formula, space group, functional, result
iron cobalt zinc boride (FeCo5Zn2B2), No. 127, r²SCAN, plasma frequency 2.44 eV; r.m.s. Fermi speed 2.30 ×10⁵ m/s; electrical resistivity times electron MFP 21.1 ×10⁻¹⁶ Ω m²; minimum plasma frequency 1.81 eV; ħω_p (max) 3.37 eV; ρ × λ (best axis) 11.7 ×10⁻¹⁶ Ω m²
La8CuSn2, C2/m, r²SCAN, Sn 5s PDOS per atom integrated over occupied states 1.3; band center ε_5s − EF of occupied Sn states -7.21 eV; Sn 5p PDOS per atom integrated over occupied states 2.8; band center ε_5p − EF of occupied Sn states -1.99 eV